Calculated properties

## Y2ScInN4 [I-4m2]
r2SCAN results
lattice parameter along the a axis: 4.775 Å
c: 9.427 Å
density ρ: 6.081 g/cc
mean distance to the closest neighbouring atom: 2.326 Å

## Y6TaNbO14 [C2/m]
PBE results
atomic volume: 13.4 A^3/atom

## rhombohedral GeSi$_{7}$ [R3, no. 146], (0001) plane strained biaxially by +0.8%
optB88-vdW results
remark: doubtful
electronic DOS in a window of about ±0.2 eV centered on the Fermi energy: 0.092 states/eV per atom

## cubic PdAu$_{3}$ [Pm$\bar{3}$m, no. 221], lattice parameters set to NiAu$_{3}$ values
PBEsol results
mean distance to the closest neighbouring atom: 2.807 Å
⟨d⟩ from the Pd site to its 12 NNs: 2.807 Å

## trigonal GaAlAs$_{2}$ [P$\bar{3}$m1, no. 164]
GFN1-xTB (tight binding) results
remark: doubtful: it relaxed to a cell whose proportions differ from the given one's by over 8%
lowest optical-branch frequency at the BZ center (negative for an imaginary mode): 96.02 cm⁻¹

## Ga$_{3}$TeS$_{2}$, freestanding sheet, +0.75% in-plane uniaxial strain perpendicular to the shortest lattice vector
PBE results
lateral strain ε$_{lat}$ (in-plane): -0.177 %

## InGaAl2N4 [P-42m]
SevenNet-l3i5+D3(BJ) (machine-learned potential) results
atomic volume: 11.8 A^3/atom

## β-InSe, P = 1 GPa
PBE+D4 results
atomic volume: 28.7 A^3/atom

## monoclinic ZrHfO$_{4}$ [P2$_{1}$, no. 4], lattice parameters set to ZrTiO$_{4}$ values
r2SCAN results
remark: doubtful
harmonic mean of the directional hole effective masses: 1.649 mₑ

## tetragonal Li$_{2}$BiNbSe$_{6}$ [P4/m, no. 83]
r2SCAN results
calculated bandgap energy: 0.00 eV

## 15R-SiC [R3m, no. 160], biaxially strained by +2.4% in the (0001) plane, cell otherwise fixed
PBEsol results
harmonic mean of the directional hole effective masses: 0.515 mₑ
strain energy E$_{s}$: 21.30 meV atom⁻¹
⟨σ$_{∥}$⟩ (tension positive): 13.11 GPa
measured: unstrained SiC (6H, P63mc): hole mass = 1 m_e (single overall value)

## MoReS$_{3}$Se, freestanding sheet, biaxially strained in plane by -1%
PBEsol results
electronic DOS in a window of about ±0.2 eV centered on the Fermi energy: 0.512 states/eV per atom
strain energy E$_{s}$: 2.282 meV atom⁻¹
average in-plane stress (tensile positive): -1.339 N/m